We ran rVV10 on Sn3S2Se4 in No. 156 (remark: without LO-TO splitting) and found that its ω_max(Γ) is 290 1/cm.
We ran vdW-DF3-opt2 on Ba3SeTe2 in No. 71 and found that its enthalpy of formation is -1.92 eV per atom.